Calculated properties

According to r2SCAN+rVV10, the ligand transfer F* + SiCl2(CH3)2 → Cl* + SiFCl(CH3)2, which hands Cl to a top In atom (originally bonded to 3 O and 3 F) on fluorinated bixbyite In2O3(111), with 3.4 F per nm² (1.78 nm² cell) (remark: this method missed its lab check on barriers) has an activation barrier (from the adsorbed state) of 0.78 eV, a transition-state energy (relative to the separated reactants) of 0.30 eV, a reverse barrier (from the adsorbed products) of 1.65 eV and an overall barrier (largest rise from any state to a later one, desorption included) of 0.78 eV.
According to rev-vdW-DF2, adsorbed cyclic C(CC)CCHCHCH on the NiAl(110) surface exposing both Al and Ni (remark: this method missed its lab check) has a formation energy (against CH4(g) and H2(g)) of 9.61 eV.
At the binary-encounter-Bethe (BEB) theory on Hartree-Fock orbitals with an ωB97M-V threshold level, gaseous Al(iPr)Cl (name: chloro(isopropyl)aluminium) (remark: not checked against measurements) shows a peak total electron-impact ionization cross section of 14.5 Å² and an electron energy at the peak of the ionization cross section of 68 eV.
According to transition-state theory on rev-vdW-DF2//r2SCAN+rVV10, the reaction Mo(NMe2)4 → C8H23MoN4* + H* (by C-H scission; Mo(NMe2)4 = tetrakis(dimethylamido)molybdenum) at a full inhibitor layer of bis(dimethylamino)dimethylsilane (bound by SiMe2(NMe2)2 → SiC6H17N2* + ½ H2; 2.0 per nm²) on clean Mo(110) surface (at a gas pressure of 10 Pa, in a 1.54 nm² simulation cell) (remark: not checked against measurements; a product has no bond to the surface, and might desorb; the inhibitors move aside, over an unknown barrier; with estimated vibrations) has a log10 of the reverse rate constant in s⁻¹ (250 °C) of 2.3.
According to rev-vdW-DF2 on r2SCAN+rVV10 geometries, one He atom in vitreous Si2N2O (remark: not checked against measurements; a learned potential made the glass) has a barrier to permeation (highest point of the easiest path through the glass, relative to the free gas, median over 5 cells) of 0.99 eV and a barrier to diffusion (highest point of the easiest path through the glass, relative to the lowest site, median over 5 cells) of 0.89 eV.
At the PW6B95-D3(BJ)//ωB97X-D3(BJ) level, the gas-phase silylation Al(CH3)3 + SiH2Cl2 → Al(SiHCl2)(CH3)2 + CH4 (remark: not checked against measurements) shows an activation enthalpy at 298 K (from separated reactants, singlet path) of 113.2 kJ/mol.
At the RPBE level, In on Si's site in NiSi in Pnma (remark: not checked against measurements) shows a formation energy relative to that of In's most stable site (extreme Ni-rich limit, where a native defect costs no energy) of 0.00 eV, a formation energy relative to that of In's most stable site (extreme Si-rich limit, where a native defect costs no energy) of 0.15 eV and a formation energy relative to that of In's most stable site (chemical potentials midway between their two extremes) of 0.00 eV.
At the RPBE//r2SCAN+rVV10 level, the etch step H(g) → H (on its neighbour Si), with the surface's Ge-Si parted (the first reaction of H• near the Ge-Si back bond of (*Si)2(*SiF)GeF) on Si0.5Ge0.5(100) (2×1) reconstruction with one F on each atom of the dimers (at a site where one Si atom starts bonded to Si at 2.35, Ge at 2.39, Ge at 2.40, Ge at 2.40 Å, 1.22 nm² cell) (remark: not checked against measurements; one random arrangement of the alloy) shows a reaction energy (from the separated reactants to the product) of -1.13 eV.
According to DFT-r2SCAN, low-density a-InGaZnO4 (5.53 g/cm³) with interstitial Cl (charge -1, as a chloride ion, with Cl bonded to Zn at 2.30 Å, Zn at 2.51 Å, In at 2.77 Å) (remark: a learned potential made the glass) has a highest harmonic wavenumber of the defect's atoms, with the host held of 262 cm-1 and a Bader charge of that Cl of -0.67 e.
According to r2SCAN-D4//ωB97X-D3(BJ), dissociative electron attachment to gas-phase TeCl2 yielding Cl⁻ and TeCl (remark: not checked against measurements) has a thermochemical threshold energy at 0 K of -1.01 eV.
At the PBEsol ΔSCF on r2SCAN geometries level, boron replacing gallium in zinc-blende GaAs (charge 0, atom: Ga with 4 As at 2.45 to 2.49 Å, 3.9 Å from the defect) (remark: such values missed their lab check, which had only other elements; one k-point can split like atoms by about 0.3 eV) shows a core-level Ga 2p binding-energy shift (relative to the perfect crystal) of 0.01 eV.
At the PBE0-D3(BJ)//ωB97X-D3(BJ) level, the gas-phase dissociative electron attachment e⁻ + InCl(OH) → InCl + OH⁻ (remark: not checked against measurements) shows a thermochemical threshold energy at 0 K of 0.02 eV.
According to ωB97M-V//ωB97X-D3(BJ), the gas-phase dissociative electron attachment e⁻ + AsCl2(NEt2) → AsCl(NEt2) + Cl⁻ (remark: not checked against measurements) has a thermochemical threshold energy at 0 K of -0.27 eV.
At the DFT-PBEsol level, the band of the Si-O stretch of O bonded to Hf and Si (mixed with the Hf-O stretch of O bonded to Hf and Si; motion of the slab's own bonds; one mode per cell) at the reacting site after the step O-HfCl3* + H2S → O-HfCl2(SH)* + HCl (earlier: HfCl4 binds at O-H and loses Cl as HCl) on hydroxylated (101) face of α-cristobalite SiO2 with 4.9 OH nm⁻² present as single silanols (in-plane cell area of 1.6 nm²) (remark: such values missed their lab check in r2SCAN+rVV10; the product may have lower forms) shows a harmonic wavenumber of 1008 cm-1.
At the RPBE//rev-vdW-DF2 level, CH3C(CH3)C(CH3)CH3* → CH3C(CH2)C(CH3)CH3* + H* on Ru(10-11) (remark: not checked against measurements) shows a reaction energy (each species adsorbed separately) of -0.50 eV.
According to PBE0-D3(BJ)/SMD//B3LYP-D4, the aqueous cleavage of the Si-Ge bond of Si(GeH3)(OH)2-GeH3 (a cluster model of SiGe) by water (helped by HF) (3 further explicit waters, etchant at 1 mol/L, direct path with no adduct) (remark: this method missed its lab check; in ωB97M-V/SMD it lies below a neighboring minimum, so is no barrier from that side) has a Gibbs energy of the second transition state relative to the separated reactants (2 H transfers, 25 °C) of 64.5 kJ/mol.
According to harmonic transition-state theory on optB88-vdW//rev-vdW-DF2, the fragmentation of surface-bound SiCl2CH3 into surface-bound CH3 and SiCl2 on the Si-terminated (021) plane of C49-type TiSi2 (a shortest, b longest) (remark: the same calculation in rev-vdW-DF2 missed its lab check on barriers) has a log10 of the forward rate constant in s⁻¹ (200 °C) of -1.6, a log10 of the forward rate constant in s⁻¹ (300 °C) of 0.9, a log10 of the forward rate constant in s⁻¹ (400 °C) of 2.6 and a log10 of the backward rate constant in s⁻¹ (300 °C, per site at unit coverages) of -0.1.
At the r2SCAN+rVV10 level, antipolar orthorhombic Pbca ZrO2 with a silicon cation fraction of 6.25% (relaxed lattice parameters and positions (zero stress), one Zr30Si2O64 SQS, no configurational averaging) (remark: not checked against measurements) shows a shortest edge of the pseudocubic cell of 5.016 Å, a middle edge of the pseudocubic cell of 5.079 Å and a longest edge of the pseudocubic cell of 5.217 Å.
According to r2SCAN+rVV10//rev-vdW-DF2, AlCl3* → AlCl2* + Cl* on W(110) (remark: the same calculation in rev-vdW-DF2 missed its lab check; it probably has a faster way to split) has an activation barrier from the adsorbed reactant of 0.05 eV and an energy of the transition state relative to the gas-phase reactant of -2.68 eV.
According to DFT-r2SCAN, a zinc interstitial defect in diamond cubic Si in Fd-3m (in the q = 0 charge state) (remark: such values missed their lab check; one k-point can split like atoms by about 0.3 eV; the frozen core may make Si's shifts 10 to 20% too large) has an initial-state Si 2p binding-energy shift from the perfect crystal (mean over 4 atoms 2.5 Å from the defect's centre) of 0.32 eV, an initial-state Si 2p binding-energy shift from the perfect crystal (mean over 3 atoms 2.7 Å from the defect's centre) of 0.25 eV, an initial-state Si 2p binding-energy shift from the perfect crystal (mean over 3 atoms 2.8 Å from the defect's centre) of 0.24 eV and an initial-state Si 2p binding-energy shift from the perfect crystal (mean over 5 atoms 4.5 Å from the defect's centre) of 0.05 eV.
According to B2GP-PLYP-D3(BJ)//ωB97X-D3(BJ), the gas-phase electron-impact dissociative ionization e + RuF(NH2) → Ru(NH2)⁺ + F + 2e (remark: not checked against measurements) has a thermochemical threshold energy at 0 K of 12.24 eV.
According to DFT-r2SCAN, the tin–carbon complex (Sn_{Hf}–C_{O}) in monoclinic HfO2 (charge +4, at a 3-fold site of O, C1 symmetry, local vibrational mode: the 3rd highest of 3, mostly of atoms other than the defect's C) has a share of the mode's kinetic energy (on an O 1.30 Å from the defect's C, the higher in share of 2 such) of 0.37, a share of the mode's kinetic energy (on an O 1.30 Å from the defect's C, the lower in share of 2 such) of 0.36 and a share of the mode's kinetic energy (on an O 1.27 Å from the defect's C) of 0.26.
At the r2SCAN+rVV10 level, antipolar orthorhombic Pbca ZrO2 with an yttrium cation fraction of 6.25% and a compensating oxygen-vacancy concentration of 1.56% of O sites (coherent with the (111) plane of the polar phase at -2% biaxial strain, in its own most stable orientation, one SQS supercell (Zr30Y2O63)) (remark: not checked against measurements) shows a shortest edge of the pseudocubic cell of 5.015 Å, a middle edge of the pseudocubic cell of 5.078 Å and a longest edge of the pseudocubic cell of 5.232 Å.
According to DFT-r2SCAN, an O atom (bonded to 3 In; 3.15 Å from the defect) at interstitial H (charge +1; as a hydroxyl; nearest metals Zn at 2.2 Å, Ga at 2.4 Å, In at 2.5 Å, In at 2.8 Å and In at 2.9 Å) in amorphous multicomponent oxide with In, Ga and Zn cations in a mole ratio of 5:1:3 (remark: such values missed their lab check; a learned potential made the glass) has a quadrupole coupling C_Q of ¹⁷O of 5.14 MHz and a field-gradient asymmetry η of 0.67.